Calculated properties

When a substitutional nitrogen impurity (N_O) in low-density (5.53 g cm⁻³) amorphous InGaZnO4 is calculated with HSE06 (relaxed in HSE06) (remark: a learned potential made the glass; not checked against measurements, and a related check on crystals missed), the standard deviation of the (+1/-1) charge transition level over sites is 0.26 eV, the standard deviation of the (+1/0) charge transition level over sites is 0.56 eV, the standard deviation of the (0/-1) charge transition level over sites is 0.27 eV, the SD over sites of the (+1/-1) CTL above the VBM is 0.31 eV, the SD over sites of the (+1/0) CTL above the VBM is 0.59 eV and the SD over sites of the (0/-1) CTL above the VBM is 0.30 eV.